Computed values

1. wurtzite AlN in P63mc, Be on Al's site next to Zn on Al's site, charge +1, spin 3/2, about Cs symmetry, nucleus: Al with 4 N at 1.87 to 1.90 Å, 1.89 Å from the atom with the most spin, mean of 2 alike: PBEsol on HSE06 geometries (remark: a lower, rearranged state exists; a state with opposed spins is lower; the ground state is unsure; not a gapped ground state in this method) ²⁷Al nuclear quadrupole coupling constant (NQCC) 4.57 MHz, Voronoi atomic spin population ρ 0.001 electrons
2. θ-Al2O3 in C2/m, Hf on Al's site next to Si on Al's site, charge -1, spin 1/2, on the Al site with 4 O at a mean 1.77 Å and the Al site with 6 O at a mean 1.93 Å, about Cs symmetry, nucleus: Al with 6 O at 1.78 to 1.98 Å, 3.08 Å from the atom with the most spin, mean of 2 alike: HSE06 ²⁷Al nuclear quadrupole coupling constant (NQCC) -5.78 MHz, EFG asymmetry parameter η 0.20, Voronoi atomic spin population ρ 0.008 electrons, spin-up minus spin-down s occupation in the atom's PAW sphere 0.005 electrons, integrated p spin density inside the atomic PAW sphere 0.003 electrons, atomic d spin population ρ_d (PAW sphere) 0.001 electrons